DFT results

| Compound | System | Method | Isotropic HFCC for ¹³C [MHz] | b(¹³C) (where A∥ = a + 2b) [MHz] | Voronoi spin population of the atom [electrons] | s-orbital spin population in the atom's PAW sphere [electrons] | net p-electron spin within the atom's projector augmented-wave sphere [electrons] |
|---|---|---|---|---|---|---|---|
| 4H-SiC | (As_Si–Cᵢ) defect complex, 4H polytype, charge 0, spin 1/2, on the hexagonal site of Si, about Cs symmetry, nucleus: C with 3 Si at 1.87 to 1.90 Å and 1 As at 1.90 Å, 3.0 Å from the atom with the most spin, mean of 2 alike | HSE06 | 25.2 | 2.94 | 0.028 | 0.004 | 0.014 |